Computed values

| Formula | Symmetry | System | Theory | Remark | Electron affinity (EA) [eV] |
|---|---|---|---|---|---|
| zinc-blende HgSe | F-43m | (110) surface, 11.1 Å film | TPSS | - | 4.94 |
| BP | P63/mmc | sheet, 1 layer | rSCAN | - | 4.27 |
| monoclinic Mo1 S4 W1 | No. 8 | two-dimensional structure, 2-layer slab | HSE06@PBE | doubtful | 3.76 |
| GaSBr | - | sheet | HSE06 | - | 4.55 |